Within r²SCAN+rVV10, NbZr2Ge2 (P4/mbm) is found to have a theoretical density of 7.61 g/cc, a ΔE vs. competing phases of 15 meV/atom, a cohesion energy of 6.23 eV per atom and a N(EF) of 0.38 per eV per atom.